Formula, System, Functional, Remark, Result
gaseous Ir(PF3)4⁺, "singlet, cation of: tetrakis(trifluorophosphine)iridium", ωB97X-D3(BJ), -, zero-point energy correction 1.232 eV
gaseous ZrF2Cl2, name: dichlorodifluorozirconium, ωB97X-D3(BJ), -, zero-point energy correction 0.181 eV; lowest harmonic vibrational wavenumber 102 1/cm; highest harmonic vibrational frequency 690 1/cm
gaseous BClI⁺, "singlet, cation of: chloroiodoboron", ωB97X-D3(BJ), -, zero-point energy correction 0.141 eV
gaseous InMe(NiPr2), name: (diisopropylamido)(methyl)indium, ωB97X-D3(BJ), -, zero-point energy correction 6.271 eV
gaseous SnCl2(PMe3)⁺, "doublet, cation of: dichloro(trimethylphosphine)tin", ωB97X-D3(BJ), -, zero-point energy correction 3.207 eV
gaseous GaMe2(NMe3)⁻, "singlet, anion of: dimethyl(trimethylamine)gallium", ωB97X-D3(BJ), -, zero-point energy correction 5.197 eV
gaseous Ru(C6H6)⁺, "doublet, cation of: (benzene)ruthenium", ωB97X-D3(BJ), -, zero-point energy correction 2.840 eV
gaseous P(vinyl)2⁻, "singlet, anion of: divinylphosphorus", ωB97X-D3(BJ), -, zero-point energy correction 2.277 eV
gaseous AlH(NMe2)2, name: bis(dimethylamido)hydridoaluminium, ωB97X-D3(BJ), -, zero-point energy correction 4.705 eV
gaseous BiI⁻, "doublet, anion of: bismuth monoiodide", ωB97X-D3(BJ), a ground state's spin is unsure, zero-point energy correction 0.010 eV; harmonic wavenumber (ωe) 159 1/cm
gaseous MoCpCl⁺, "quartet, cation of: chloro(cyclopentadienyl)molybdenum", ωB97X-D3(BJ), -, zero-point energy correction 2.364 eV
gaseous RuClBr2, name: dibromochlororuthenium, ωB97X-D3(BJ), -, zero-point energy correction 0.077 eV
gaseous TaF4(SMe)⁺, "doublet, cation of: tetrafluoro(methanethiolato)tantalum", ωB97X-D3(BJ), -, zero-point energy correction 1.302 eV
gaseous CHF3⁻, "doublet, in loosely held pieces, anion of: trifluoromethane", ωB97X-D3(BJ), the ion is at best metastable, zero-point energy correction 0.473 eV; lowest harmonic vibrational wavenumber 129 1/cm; highest harmonic vibrational frequency 1764 1/cm
gaseous OSiMe3⁺, "singlet, rearranged, cation of: trimethylsiloxyl radical", ωB97X-D3(BJ), -, zero-point energy correction 3.183 eV
gaseous GeCl2(C2H4)⁺, "doublet, cation of: dichloro(ethylene)germanium", ωB97X-D3(BJ), -, zero-point energy correction 1.538 eV
gaseous IrCp(cod)⁻, "doublet, anion of: (1,5-cyclooctadiene)(cyclopentadienyl)iridium", ωB97X-D3(BJ), the ion is at best metastable, zero-point energy correction 7.183 eV
gaseous Mo(CO)(N2)⁺, "sextet, cation of: carbonyl(dinitrogen)molybdenum", ωB97X-D3(BJ), -, zero-point energy correction 0.400 eV; lowest harmonic vibrational wavenumber 44 1/cm; highest harmonic vibrational frequency 2489 1/cm
gaseous Ru(chd)(CO), "name: carbonyl(1,3-cyclohexadiene)ruthenium", ωB97X-D3(BJ), -, zero-point energy correction 3.659 eV
gaseous TaHCl2⁻, "quartet, anion of: dichlorohydridotantalum", ωB97X-D3(BJ), a ground state's spin is unsure, zero-point energy correction 0.178 eV
gaseous MoS3, name: molybdenum trisulfide, ωB97X-D3(BJ), -, zero-point energy correction 0.144 eV
gaseous GeCl2(NMe3), name: dichloro(trimethylamine)germanium, ωB97X-D3(BJ), -, zero-point energy correction 3.456 eV
gaseous SiPh⁺, "singlet, cation of: phenylsilicon", ωB97X-D3(BJ), -, zero-point energy correction 2.467 eV
gaseous SiMe3(NEtMe)⁺, "doublet, cation of: (ethylmethylamino)trimethylsilane", ωB97X-D3(BJ), -, zero-point energy correction 6.069 eV